Simulation summary

compound & symmetry & case & functional & result \\
\hline
ordered Sn₀.₇₅Si₀.₂₅SSe & P3̄m1 & - & PET-OMAD-S+D3(BJ) (machine-learned potential) & formation energy -0.45 eV/atom \\
NiCo₃Fe₄ & P4/mmm & +0.5% strain applied along the [110] axis & DFT-PBE & net spin moment 2.16 μ_B/atom \\
Al₂Co₂Ti & I4mm & -1% strain applied along the [100] axis & DFT-PBEsol & lattice parameter c 15.93 Å; D_calc 5.881 g cm⁻³; mean nearest-neighbour (NN) spacing 2.461 Å; minimum first-shell distance around Ti 2.506 Å; longest Ti–neighbour distance in the first coordination sphere 3.026 Å; average transverse strain 0.348 % \\
ordered W₀.₅Mo₀.₅STe & - & freestanding sheet, biaxial in-plane strain ε = +1.2% & DFT-r2SCAN & electron affinity 4.06 eV \\